Simulation summary

At the r²SCAN+rVV10 level, an isolated slab with 6 metal-atom layers built from bulk P42/nmc Hf₀.₅Zr₀.₅O₂ in the (110) orientation (indexed on a 3.6 × 3.6 × 5.2 Å cell, Hf and Zr in alternate planes, with 1 × (O replaced by 2 F) on each face per 26 Å² cell) (remark: not checked against measurements; it may have no barrier to the lower form; only metastable; the k-mesh can miss a band edge) shows an ionization potential (IP) at the face with the higher vacuum level of 8.27 eV, an E_vac − E_VBM at the surface with the lower E_vac of 8.20 eV, an electron affinity χ on the side with the higher vacuum level of 3.94 eV, a depth of the conduction band minimum below the lower of the two surface vacuum levels of 3.88 eV and a computed band-gap energy (counting any surface states) of 4.32 eV.
At the transition-state theory on ωB97M-V//PBE0-D3(BJ) level, the gas-phase reaction Ge(NEtMe)4 → GeH(NEtMe)3 + MeN=CHMe (remark: not checked against measurements) shows a log10 of the HPL rate constant k∞ in s⁻¹ at 200 °C of -19.1, a log10 of the HPL rate constant k∞ in s⁻¹ at 300 °C of -13.4 and a log10 of the HPL rate constant k∞ in s⁻¹ at 400 °C of -9.3.
According to r²SCAN+rVV10, a B atom (bonded to 3 Br, and to 3 Cu of the surface) of intact adsorbed BBr3 on bare Cu(111) surface (coverage 1.14 per nm²) (remark: at best metastable, as a reacted form is lower) has a min. B-Br bond distance of 2.07 Å, a longest B–Br bond of 2.08 Å, a minimum adsorbate–substrate bond length d(B–Cu) of 2.24 Å, a d_max(B–Cu) to the surface of 2.26 Å and a vertical distance above the highest heavy atom of the adsorbate-free surface of 1.8 Å.
According to PBEsol, wurtzite AlN doped with 25% In on the cation sites, with the dopants aligned in continuous columns along the c axis (stress-free, Al36In12N48 cell) has a static k value perpendicular to the c-axis at fixed strain of 9.33 and a static k value along c at fixed strain of 10.81.
According to detailed balance with unit sticking on rev-vdW-DF2, MoF6 adsorbed on Si-terminated tetragonal MoSi2(112) (remark: this method missed its lab check on binding energies) has a lg(k_des/s⁻¹) at T = 200 °C of -10.7, a lg(k_des/s⁻¹) at T = 300 °C of -6.3 and a lg(k_des/s⁻¹) at T = 400 °C of -3.2.
According to ωB97M-V//ωB97X-D3(BJ), the gas-phase dissociative electron attachment e⁻ + SiH2(NH2)2 → SiH(NH2)2⁻ + H (remark: not checked against measurements) has a reaction threshold energy from thermochemistry at 0 K of 3.12 eV.
At the RPBE//rev-vdW-DF2 level, the reaction Mo(NH2)F5* → Mo(HF)(NH)F4* on Mo/N-terminated β-Mo2N(001) (remark: this method puts whole depositions too far uphill; a bond is so stretched that an adsorbate may be little more than its pieces) shows an energy change of the surface reaction, each species adsorbed on its own of 1.15 eV.
According to r2SCAN, an O atom (neighbours Ga at 1.85 Å (which has 4 O), Zn at 1.99 Å (4 O), In at 2.10 Å (5 O); 2.66 Å from the defect) at an O vacancy (charge 0; the missing O was bonded to 1 In, 1 Ga and 2 Zn; nearest metals Ga at 1.5 Å, Zn at 1.5 Å, Zn at 2.3 Å, In at 2.7 Å and Ga at 3.4 Å) in a-InGaZnO (In:Ga:Zn = 1:3:2) (remark: such values missed their lab check; a learned potential made the glass) has a ¹⁷O quadrupole coupling constant (C_Q) of 5.51 MHz and a quadrupolar asymmetry parameter ηQ of 0.54.
According to CCSD(T)//ωB97X-D3(BJ), e + Pb(OH)₂ → OH + Pb(OH)+ + 2e (dissociative ionization, gas phase) (remark: not checked against measurements) has a reaction threshold energy from thermochemistry at 0 K of 10.42 eV.
At the rev-vdW-DF2 level, CH₂C(C)CH/ε-TaN(101̄1) (N-terminated surface) shows a net Bader charge of the adsorbate of -1.14 e, a ΔΦ upon adsorption (1 adsorbate per 1.12 nm²) of 0.06 eV and a maximum harmonic vibrational wavenumber of the adsorbate of 3074 1/cm.
According to PBE0-D3(BJ)//ωB97X-D3(BJ), the gas-phase ion-pair formation e⁻ + Hnacnac → nacnac⁺ (rearranged) + H⁻ + e⁻ (parent molecule: N,N'-dimethyl-2,4-pentanediimine (enamine), nacnac: the neutral radical of the N,N'-dimethyl-2,4-pentanediiminato ligand) (remark: not checked against measurements) has a reaction threshold energy from thermochemistry at 0 K of 7.55 eV.
According to r²SCAN + T-matrix and Boltzmann transport, Hf_In in bixbyite In₂O₃ (Ia3̄) (C2-symmetric In site, charge +1, no free-carrier scattering, 1e20 defects/cm³) (remark: this method missed its lab check on dopants that give free carriers; the defect's scattering is probably a little low) has a reduction in lattice thermal conductivity at 300 K of 4.4 % and an additional thermal resistivity at 300 K of 3.4 m K/kW.
According to scalar-relativistic LDA, a pair of neutral B and Bi atoms in vacuum (lowest electronic state found, head-on collision, by centre-of-mass energy) (remark: not checked against measurements) has a minimum internuclear distance at a collision energy of 300 eV of 0.655 Å, a minimum internuclear distance at a collision energy of 1000 eV of 0.4415 Å and a minimum internuclear distance at a collision energy of 3000 eV of 0.2879 Å.
According to scalar-relativistic MP2, a pair of neutral Cu and Sr atoms in vacuum (lowest electronic state found, head-on collision, by centre-of-mass energy) (remark: not checked against measurements; less sure, as one determinant describes the pair poorly) has a minimum internuclear distance at a collision energy of 30 eV of 1.299 Å and a minimum internuclear distance at a collision energy of 100 eV of 1.030 Å.
According to ωB97M-V/SMD//B3LYP-D4, the fourth transition state in the aqueous oxidation of the Ga-P bond of Ga(OH)2(H2O)-PH2 (a cluster model of GaP) by H2O2 with H3O⁺ (3 further explicit waters, etchant at 1 mol/L, its parts already together, multistep oxidation; at this point: 2 H transfers) has a Ga-P WBO (bond to leaving group) of 0.77, an IAO net charge q(Ga) of the central atom of 1.16 e and an IAO-derived partial atomic charge on the P being displaced of 0.93 e.
According to vdW-DF2, TaCl₅/(2×2)-O/Ru(0001) with a quarter monolayer of hcp-site O (coverage 0.99 per nm², intact) has a shortest bond from adsorbate Ta to surface O of 2.03 Å.
At the HSE06 level, Sb_La in rhombohedral LaAlO₃ (R3̄c) (with the pure elements as reservoirs) (remark: a hybrid suits this metal reservoir poorly; not checked against measurements) shows a formation energy for EF in the middle of the band gap of 7.47 eV, a preferred defect charge q with the electron chemical potential at mid-gap of 0.00 e, an E_form at the VBM (q = +2) of 4.55 eV and an E_form at the VBM (q = 0) of 7.47 eV.
At the r²SCAN+rVV10 level, antipolar orthorhombic Pbca Hf₀.₅Zr₀.₅O₂ with cation fractions of 12.5% scandium and 12.5% tantalum (stress-free, one quasi-random Hf12Zr12Sc4Ta4O64 cell) shows an effective coordination number of scandium of 6.7, an average length of bonds to Sc of 2.159 Å, an effective coordination number of hafnium of 6.8, an average length of bonds to Hf of 2.132 Å, an effective coordination number of zirconium of 6.8 and an average length of bonds to Zr of 2.142 Å.
At the HSE06 on r²SCAN geometries level, an In atom (bonded to 5 O; 2.12 Å from the defect) at an O vacancy holding one H (charge +1; as H on metal; the missing O was bonded to 3 In and 1 Ga; nearest metals In at 1.9 Å, In at 2.1 Å, Ga at 2.4 Å, In at 2.4 Å and Ga at 3.3 Å) in amorphous InGaZnO4 (remark: such values missed their lab check, which had only other elements; a learned potential made the glass; includes a lasting rearrangement of the glass; the sign means little, as η is near 1) shows a ¹¹⁵In NMR quadrupolar coupling parameter C_Q of 183 MHz.
According to r²SCAN + T-matrix and Boltzmann transport, Sb_B in zinc blende BP (F4̄3m) (charge +2, no free-carrier scattering, 1e20 defects/cm³) (remark: this method missed its lab check on dopants that give free carriers) has a lattice thermal conductivity at 300 K with a boundary scattering length of 20 nm of 26.3 W/mK, a lattice thermal conductivity at 300 K with a boundary scattering length of 100 nm of 56.2 W/mK and a lattice thermal conductivity at 300 K with a boundary scattering length of 1000 nm of 87.2 W/mK.
At the r²SCAN+rVV10 level, (Zn, Ti)-codoped w-AlN with Zn on 16.7% and Ti on 16.7% of cation sites ((0001) film at -3% biaxial strain, one quasi-random Al32Zn8Ti8N48 cell) shows an average Born dynamical charge of N transverse to the c axis of -2.67 e and a mean c-axis Born effective charge of N of -2.80 e.
At the HSE06 level, Va_N in β-Si₃N₄ (P6₃/m) (in its lowest form at each charge) (remark: the supercell may bias an open shell's anisotropy; a charge isn't stable at this strain; not checked against measurements) shows an E_form(ε_biax = -2%) − E_form(ε_biax = 0), (001) plane, q = 0 of -210 meV.
At the LAK on r²SCAN geometries level, an O atom (bonded to 2 In, 1 Ga and 1 Zn; 2.86 Å from the defect) at interstitial H (charge -1; as a hydroxyl; nearest metals Zn at 2.5 Å, In at 2.5 Å, Zn at 2.6 Å, Zn at 2.6 Å and In at 2.7 Å) in a-InGaZnO (In:Ga:Zn = 1:1:4) (remark: such values missed their lab check; a learned potential made the glass; it may ionize in a larger cell; metals trap two of the electrons, and in HSE06 such forms are almost never as stable as charge +1; includes a lasting rearrangement of the glass) shows a ¹⁷O quadrupole coupling constant (C_Q) of -2.20 MHz.
At the r²SCAN+rVV10 level, t-phase HfO₂ (space group P42/nmc) with 12.5 cation% La and 12.5 cation% Ta (stress-free, one quasi-random Hf24La4Ta4O64 cell) (remark: the tetragonal cell is distorted, and is tetragonal only on average) shows a V/N_cation of 34.59 Å^3.
According to DD-PBE0 on HSE06 geometries, C_Al in alpha-Al₂O₃ (charge +3, spin 1, about C1 symmetry, nucleus: Al with 6 O at 1.83 to 1.99 Å, 1.85 Å from the atom with the most spin) (remark: the isotropic part lacks core polarization) has an isotropic component of the aluminum-27 hyperfine interaction of -14.7 MHz and an axial part b of the aluminum-27 hyperfine interaction (A∥ = A_iso + 2b) of 0.66 MHz.
According to HSE06-D3(BJ)//r²SCAN+rVV10, bis(cyclopentadienyl)dimethylhafnium adsorbed on a full inhibitor layer of acetylacetone (enol) (bound by Hacac + OH* → C5H7O2* + H2O; 3.3 per nm²) on amorphous HfO₂ with 6.7 OH/nm² (1.19 nm² cell) (remark: not checked against measurements; one patch of a glass that a learned potential made) has a molecular E_ads, negative for exothermic adsorption of -0.69 eV.
At the PBEsol ΔSCF on r²SCAN geometries level, Sn on Zn's site next to interstitial H in wurtzite ZnO (P63mc) (charge +1, atom: Sn with 3 O at 2.09 to 2.10 Å, part of the defect) (remark: such values missed their lab check, which had only other elements) shows a Sn 3d core-level binding energy shift relative to substitutional Sn on the Zn site in charge state +2 of -1.53 eV.
According to ωB97M-V//PBE0-D3(BJ), the gas-phase reaction GaH2(OH) → GaH + H2O (remark: not checked against measurements) has a ΔH‡ (298 K), one step of 242.5 kJ/mol, a Gibbs activation energy of the one-step reaction at 298 K and 1 bar of 239 kJ/mol, a Gibbs activation energy of the one-step reaction at 500 K and 1 bar of 237 kJ/mol and a Gibbs activation energy of the one-step reaction at 700 K and 1 bar of 236 kJ/mol.
According to LC-ωPBE-D3(BJ)/SMD//B3LYP-D4, the oxidation by aqueous HO₂⁻ of the Si-Si bond at a (100)-like SiH₂-Si edge site of the H-terminated Si10 cage model of silicon (3 further explicit waters, etchant at 1 mol/L, multistep oxidation) (remark: this method missed its lab check) has a Gibbs energy of activation at 25 °C taken as the largest increase from the reactants or any preceding minimum of 71.4 kJ/mol and a decadic logarithm of the Eyring–Polanyi rate per bond in s⁻¹ at 25 °C with etchant at 1 mol dm⁻³ of 0.3.
At the B2GP-PLYP-D3(BJ)//ωB97X-D3(BJ) level, the gas-phase dissociative electron attachment e⁻ + HfCl3(StBu) → HfCl2(StBu)⁻ + Cl (remark: not checked against measurements; a ground state's spin is unsure) shows a reaction threshold energy from thermochemistry at 0 K of 4.32 eV.
At the rev-vdW-DF2 with HSE06 band edges level, Sn_Y in yttrium aluminum garnet (Y₃Al₅O₁₂) (with the pure elements as reservoirs) (remark: not checked against measurements) shows a formation energy for EF in the middle of the band gap of 6.44 eV and a preferred defect charge q with the electron chemical potential at mid-gap of 1 e.
According to ωB97X-D3(BJ), the reactant complex of the gas-phase protolysis Pt(CH3)2(cod) + HCOOH → Pt(HCOO)(CH3)(cod) + CH4 (singlet; cod: 1,5-cyclooctadiene) has an entropy minus the summed entropies of the isolated reactants, all at 1 bar and 298 K of -149.4 J/(mol K) and a Σq_Hirshfeld (atoms of reactant 1) of 0.04 e.